Computed values

reaction Ti(N(CH3)2)2Cl2* → Ti(N(CH3)2)2Cl* + Cl* on Al-terminated Al3Ti(110) precovered with 8.6 C per nm², 1.4 nm² cell
functional: harmonic transition-state theory on RPBE//rev-vdW-DF2
remark: the surface itself rearranges; the layer rearranges into a higher form than its reference, and a lower one may exist; an adsorbed state may be short-lived; the layer rearranges into a lower form than its reference; the layer has a lower arrangement that the search missed; the barrier may be too high, as the path starts above the reactants' lowest state; counts from the reactant's rearranged layer; may include a further rebuilding of the surface; the barrier may be too low, as DFT didn't follow the whole path
log10 of the backward rate constant in s⁻¹ (300 °C, per site at unit coverages): 3.0

hydroxyl-covered monoclinic ZrO2(001) with a bridging OH density of 7.5 × 10¹⁴ cm⁻², surface Zr atom (bonded to 6 O, and to O of the adsorbate; 1.1 Å below the adsorbate-free surface's top heavy atom) beside the adsorbed product of the step O-Hf(C5H5)(NMe2)2* + H2O → O-Hf(C5H5)(NMe2)(OH)* + HNMe2 (earlier: HfCp(NMe2)3 binds at O-H and loses NMe2 as HNMe2), coverage 0.93 per nm²
functional: r²SCAN on r²SCAN+rVV10 geometries
remark: the product may have lower forms
Bader charge of Zr (ground state): 2.65 e

α-cristobalite SiO2(101) with 4.9 single silanols per nm², reaction Y-O-H* + SiH(NMe2)3 → Y-O-SiH(NMe2)2* + HNMe2 (next cycle's ligand exchange; following O-H* + YCp3 → O-Y(C5H5)2* + CpH and then O-Y(C5H5)2* + H2O → O-Y(C5H5)(OH)* + CpH and then O-Y(C5H5)(OH)* + H2O → O-Y(OH)2* + CpH; the grafted Y is bonded to three O and one OH of the surface), 1.63 nm² cell
functional: HSE06-D3(BJ)//r²SCAN+rVV10 with a ωB97M-V cluster correction
remark: r2SCAN+rVV10 missed its lab check on barriers; a barrierless path may exist; a higher saddle may lie on the way; a surface group had already gained or lost an atom, unlike in the equation; the reference surface relaxed to a lower form; the starting fragment isn't quite the equation's
activation barrier (from the adsorbed state): 1.22 eV
transition-state energy (relative to the separated reactants): 0.04 eV
reverse barrier (from the adsorbed products): 1.24 eV
overall barrier (largest rise from any state to a later one, desorption included): 1.22 eV

cluster of 5 Co atoms on the bare (010) surface of α-MoO3, lowest form found, unreacted with the surface
functional: r²SCAN+rVV10
remark: this method missed its lab check; an atom lies within the surface; may include a change of the surface itself; includes the cost of raising sunken adatoms to the surface; the flat form isn't level
energy to detach one atom as an isolated adatom: -0.76 eV

beta-Ga2O3, defect pair of Ga-site Fe and Ga-site Li, in its lowest form at each charge
functional: HSE06 hybrid DFT
remark: its two charges lie on unlike sites or axes; not checked against measurements
transition level above valence band (0/-1): 1.31 eV
pressure coefficient of the transition level's height above the valence band (0/-1): 2 meV/GPa
pressure coefficient of the transition level's depth below the conduction band (0/-1): 44 meV/GPa

WC (P-6m2), vacancy-assisted Hf migration, on W's site, paired with a vacancy of W, rich limits set by the pure elements or spontaneous vacancies, ignoring other compounds
functional: r2SCAN meta-GGA
remark: this method missed its lab check; may not be converged with the cell's size; diffusion in real samples may be far faster
activation energy of diffusion with equilibrium vacancies (W-rich): 9.78 eV
activation energy of diffusion with equilibrium vacancies (C-rich): 9.32 eV

(2×2) reconstruction of clean InAs(111)B, reaction Al(CH3)3(g) → Al(CH3)2* + CH3* (dissociative adsorption) at two atoms of one trimer (bare As and bare As), 1.92 nm² cell
functional: r²SCAN+rVV10
Al-As distance at the transition state (a bond that the reaction forms): 2.56 Å
C-As distance at the transition state (a bond that the reaction forms): 2.25 Å
Al-C distance at the transition state (a bond that the reaction breaks): 2.25 Å
lower bound on the transition state's imaginary frequency: 91 cm-1

shorted metal-ferroelectric-metal structure of Pca2_1 Hf0.5Zr0.5O2(001) with Ta-terminated TaN(111) as top and bottom electrodes, 8 cation planes thick, ordered alloy, rock-salt TaN strained to fit the film, abrupt single-domain model, polarization counted from cubic fluorite, with 1/2 H added for each outermost cation at its top interface, polarized away from the top interface
functional: PBEsol on r²SCAN+rVV10 geometries
remark: not checked against measurements
out-of-plane electric field in the film (negative if it opposes the polarization): 4.7 MV/cm